Simulation summary

Task: estimate the r2SCAN+rVV10 result for a vacuum-separated ZrO$_2$ (100) slab containing 6 cation planes and constructed from the non-centrosymmetric orthorhombic structure (space group Pca2_1) (polarization along c, 1×2 supercell, unpassivated, 1 Hf on Zr sites per 51 Å², in the surface cation layer) (remark: this method missed its lab check; the doped film is only metastable; the doped film is only metastable with the dopants in the middle).
Answer: segregation energy from the film's middle (negative if favorable) 0.087 eV per Hf